Computed values

| Formula | Method | Remark | Thermochemical threshold at 0 K [eV] |
|---|---|---|---|
| OH⁻ formation from RuF(OH) by gas-phase DEA with loss of neutral RuF | PBE0-D3(BJ)//ωB97X-D3(BJ) | not checked against measurements | 2.49 |
| dissociative (e,2e) reaction of gas-phase GaH₂I leading to neutral GaH₂ and the I⁺ ion | CCSD(T)//ωB97X-D3(BJ) | not checked against measurements | 13.51 |